crystal, system, functional, remark, EA [eV]
gold iodide AuI, two-dimensional (2D) nanosheet, r2SCAN, -, 2.8
AsSbSeTe2, two-dimensional (2D) nanosheet, TPSS, doubtful, 4.3
bismuth chloride BiCl3, "two-dimensional (2D) nanosheet, isotropic in-plane strain of +1.2%", PBE, -, 4.0
WSeTe, two-dimensional (2D) nanosheet, r2SCAN, -, 3.6
Tl2O, sheet, PBEsol, -, 4.1
ordered Mo0.75W0.25S2, "two-dimensional (2D) nanosheet, isotropic in-plane strain of +3.2%", LDA, -, 4.8
SnPtS2Se2, sheet, PW91, -, 4.7
BiAsSe2Te, two-dimensional (2D) nanosheet, PBE, doubtful, 4.9
ZrAsBr, "two-dimensional (2D) nanosheet, +1.2% in-plane uniaxial strain perpendicular to the shortest lattice vector", PW91, doubtful, 3.6
gallium telluride GaTe, two-dimensional (2D) nanosheet, PBEsol, -, 3.8
MoSeTe, "two-dimensional (2D) nanosheet, isotropic in-plane strain of +3%", PBE, doubtful, 4.6
WS2, sheet, PBE0@PBE, -, 3.3
MoSe2, "sheet, +2% biaxial strain in its plane", revPBE, -, 4.1
CuF2, sheet, MS2, -, 5.8
GeSb2Se4, sheet, revTPSS, doubtful, 4.7
titanium bromide TiBr2, "two-dimensional (2D) nanosheet, uniaxial strain of +2.4% parallel to the shortest primitive vector", r2SCAN, -, 4.3
bismuth selenide Bi2Se3, two-dimensional (2D) nanosheet, PBEsol, -, 4.5
GeBiSbTe4, two-dimensional (2D) nanosheet, r2SCAN+rVV10, doubtful, 4.3
Sn2S3Se, sheet, LDA, doubtful, 5.4
magnesium manganese bromide MgMnBr4, two-dimensional (2D) nanosheet, PBE, -, 3.9
indium sulfide InS, two-dimensional (2D) nanosheet, PBE+D3(BJ)+SOC, -, 4.5
ordered WS1.5Se0.5, "two-dimensional (2D) nanosheet, +0.5% in-plane uniaxial strain perpendicular to the shortest lattice vector", PBEsol, doubtful, 3.6
lead selenide PbSe, "two-dimensional (2D) nanosheet, isotropic in-plane strain of +1.2%", PBEsol, -, 3.4
ordered Mg0.5Cd0.5Cl2, two-dimensional (2D) nanosheet, PBEsol, -, 3.6